Computed values

Crystal	System	Method	Remark	Quadrupole coupling C_Q of ¹¹⁵In [MHz]
low-density a-InGaZnO₄ (ρ = 5.53 g/cm³)	In atom (bonded to 5 O; 3.62 Å from the defect) at interstitial H (charge +1; as a hydroxyl; nearest metals In at 2.7 Å, In at 2.7 Å, Ga at 2.9 Å, In at 3.6 Å and Ga at 4.0 Å)	HSE06 on r2SCAN geometries	such values missed their lab check, which had only other elements; a learned potential made the glass	165